First-principles data

WC gives KHg₂PSe₄ [I222, no. 23] an orientationally averaged effective hole mass (harmonic average) of 0.329 m_e.
BEEF-vdW predicts that Ba2RhPdSn4 [Amm2] (at 6 GPa) has a cell volume per atom of 25.4 A^3/atom.
DFT (PBEsol) predicts that Ba₂NbIrO₆ [Fm-3m, no. 225] (remark: doubtful) has a mean high-frequency relative permittivity of 7.939 and a polarization-averaged long-wavelength refractive index of 2.818.
MACE-MPA-0 (machine-learned potential) gives MnZn₃Pt₁₂ [Im-3m, no. 229] a longitudinal acoustic velocity (polycrystalline average) of 4.122 km/s, an isotropic aggregate VS of 1.988 km/s and a Debye temperature ΘD from the average sound velocity of 269.0 K.